First-principles data

When tetragonal ordered AgIn0.5Al0.5Se2 (space group I-4, tetragonal) is calculated with the study of doping limits (r2SCAN, against HSE06's band edges), the p-type doping limit above the VBM is 0.07 eV and the n-type doping limit below the conduction band minimum is 0.20 eV.
We ran the study of doping limits (r2SCAN, against HSE06's band edges) on triclinic CaNbO4 (calcium niobium oxide) (space group P-1, triclinic) and found that its p-type doping limit above the VBM is 0.89 eV.
When tetragonal Sc3InS6 (scandium indium sulfide) (space group I41/amd, tetragonal) is calculated with the study of doping limits (r2SCAN, against HSE06's band edges), the p-type doping limit above the VBM is 1.02 eV, the n-type doping limit below the conduction band minimum is -0.51 eV and the doping limit (lesser of n-type and p-type) is -0.51 eV.
When monoclinic Cu2 S2 Se1 Sn1 (space group Cc, monoclinic) is calculated with the study of doping limits (r2SCAN+rVV10, against HSE06's band edges), the p-type doping limit above the VBM is -0.51 eV and the n-type doping limit below the conduction band minimum is -0.34 eV.
When Zn2HfO4 (space group P4122) is calculated with the study of doping limits (r2SCAN, against HSE06's band edges), the p-type doping limit above the VBM is 1.85 eV and the n-type doping limit below the conduction band minimum is 0.71 eV.
When CuAu-ordered AgInSe2 (space group P-4m2, tetragonal) is calculated with the study of doping limits (r2SCAN, against HSE06's band edges), the p-type doping limit above the VBM is -0.07 eV and the n-type doping limit below the conduction band minimum is -0.35 eV.
We ran the study of doping limits (r2SCAN, against HSE06's band edges) on CdSiP2 chalcopyrite and found that its p-type doping limit above the VBM is -0.07 eV and its n-type doping limit below the conduction band minimum is -0.091 eV.
When Cu2MgIn2S5 (space group C2221) is calculated with the study of doping limits (r2SCAN+rVV10, against HSE06's band edges), the p-type doping limit above the VBM is 0.40 eV, the n-type doping limit below the conduction band minimum is 0.35 eV and the doping limit (lesser of n-type and p-type) is 0.35 eV.
We ran the study of doping limits (r2SCAN+rVV10, against HSE06's band edges) on triclinic Rb1 Sb2 Se4 (space group P-1, triclinic) and found that its p-type doping limit above the VBM is -0.24 eV.
When orthorhombic Mg2CdO3 (magnesium cadmium oxide) (space group Immm, orthorhombic) is calculated with the study of doping limits (r2SCAN, against HSE06's band edges), the p-type doping limit above the VBM is 0.30 eV and the n-type doping limit below the conduction band minimum is 0.33 eV.
When trigonal Cd1 Hg2 S1 Se2 (space group P3m1, trigonal) is calculated with the study of doping limits (r2SCAN+rVV10, against HSE06's band edges), the p-type doping limit above the VBM is -0.16 eV, the n-type doping limit below the conduction band minimum is -0.73 eV and the doping limit (lesser of n-type and p-type) is -0.73 eV.
When monoclinic Br6 Pb4 Te1 (space group Cm, monoclinic) is calculated with the study of doping limits (r2SCAN+rVV10, against HSE06's band edges), the p-type doping limit above the VBM is 1.30 eV and the n-type doping limit below the conduction band minimum is 0.77 eV.
When hexagonal ordered In0.25Ga0.75Se (space group P63mc, hexagonal) is calculated with the study of doping limits (r2SCAN+rVV10, against HSE06's band edges), the p-type doping limit above the VBM is -0.92 eV.
When rhombohedral Cl2 Cu2 Te1 (space group R3, rhombohedral) is calculated with the study of doping limits (r2SCAN+rVV10, against HSE06's band edges), the p-type doping limit above the VBM is 0.07 eV.
We ran the study of doping limits (r2SCAN+rVV10, against HSE06's band edges) on orthorhombic Cd2BeTe3 (cadmium beryllium telluride) (space group Cmc21, orthorhombic) and found that its p-type doping limit above the VBM is -0.50 eV and its n-type doping limit below the conduction band minimum is 0.521 eV.
When tetragonal Ca3Ga2N4 (calcium gallium nitride) (space group I41/acd, tetragonal) is calculated with the study of doping limits (r2SCAN, against HSE06's band edges), the p-type doping limit above the VBM is 0.87 eV, the n-type doping limit below the conduction band minimum is 0.99 eV and the doping limit (lesser of n-type and p-type) is 0.87 eV.
When tetragonal Ge1 Te4 Zn2 (space group I-4, tetragonal) is calculated with the study of doping limits (r2SCAN, against HSE06's band edges), the p-type doping limit above the VBM is 0.10 eV and the n-type doping limit below the conduction band minimum is 0.04 eV.
We ran the study of doping limits (r2SCAN, against HSE06's band edges) on orthorhombic C1 Ga3 N3 Si1 (space group Pmn21, orthorhombic) and found that its p-type doping limit above the VBM is 1.91 eV, its n-type doping limit below the conduction band minimum is 0.94 eV and its larger of the n-type and p-type doping limits is 1.91 eV.
When Mg5CdS6 (space group P31m) is calculated with the study of doping limits (r2SCAN+rVV10, against HSE06's band edges), the p-type doping limit above the VBM is 0.34 eV and the n-type doping limit below the conduction band minimum is 0.13 eV.
We ran the study of doping limits (r2SCAN, against HSE06's band edges) on tetragonal ordered CdTe0.25Se0.75 (space group I-42m, tetragonal) and found that its p-type doping limit above the VBM is -0.06 eV, its n-type doping limit below the conduction band minimum is -0.89 eV and its doping limit (lesser of n-type and p-type) is -0.89 eV.
When SrP2O6 (space group P21/c) is calculated with the study of doping limits (r2SCAN, against HSE06's band edges), the p-type doping limit above the VBM is 1.00 eV.
When orthorhombic RbCuSe4 (rubidium copper selenide) (space group P212121, orthorhombic) is calculated with the study of doping limits (r2SCAN+rVV10, against HSE06's band edges), the p-type doping limit above the VBM is -0.25 eV.
When CaBi6O4(PO4)4 (space group P-1) is calculated with the study of doping limits (r2SCAN, against HSE06's band edges), the p-type doping limit above the VBM is 1.88 eV.
We ran the study of doping limits (r2SCAN, against HSE06's band edges) on orthorhombic B2 C6 Ca1 (space group Cmcm, orthorhombic) and found that its p-type doping limit above the VBM is 0.43 eV, its n-type doping limit below the conduction band minimum is -0.35 eV and its larger of the n-type and p-type doping limits is 0.43 eV.
We ran the study of doping limits (r2SCAN, against HSE06's band edges) on monoclinic Cd1 P1 Sb1 Sn1 (space group Cc, monoclinic) and found that its p-type doping limit above the VBM is -0.10 eV, its n-type doping limit below the conduction band minimum is -0.39 eV and its doping limit (lesser of n-type and p-type) is -0.39 eV.
We ran the study of doping limits (r2SCAN, against HSE06's band edges) on Ba2GaGeP (space group P21/m) and found that its p-type doping limit above the VBM is -0.13 eV and its n-type doping limit below the conduction band minimum is -0.49 eV.
We ran the study of doping limits (r2SCAN, against HSE06's band edges) on tetragonal CuHg2AlS4 (copper mercury aluminum sulfide) (space group I-42m, tetragonal) and found that its p-type doping limit above the VBM is 0.55 eV and its n-type doping limit below the conduction band minimum is 0.17 eV.
We ran the study of doping limits (r2SCAN+rVV10, against HSE06's band edges) on ZnBe3Te4 (space group I-42m) and found that its p-type doping limit above the VBM is -0.85 eV and its n-type doping limit below the conduction band minimum is 0.83 eV.
When alpha-BiNbO4 is calculated with the study of doping limits (r2SCAN, against HSE06's band edges), the p-type doping limit above the VBM is 1.38 eV.
When monoclinic Hg3 S2 Se1 (space group Cc, monoclinic) is calculated with the study of doping limits (r2SCAN+rVV10, against HSE06's band edges), the p-type doping limit above the VBM is 0.06 eV.
When monoclinic AgCdGaTe3 (silver cadmium gallium telluride) (space group Cc, monoclinic) is calculated with the study of doping limits (r2SCAN+rVV10, against HSE06's band edges), the p-type doping limit above the VBM is 0.08 eV, the n-type doping limit below the conduction band minimum is 0.37 eV and the doping limit (lesser of n-type and p-type) is 0.08 eV.
When rhombohedral As2 Se3 (space group R-3m, rhombohedral) is calculated with the study of doping limits (r2SCAN+rVV10, against HSE06's band edges), the p-type doping limit above the VBM is 0.27 eV.